DFT results

N12 gives Ba2Ni2Si3Ge [Pm] a calculated E_gap of 0.00 eV.

r²SCAN+D3(BJ) gives monoclinic BiSbSeTe2 [#8] a calculated E_gap of 0.66 eV.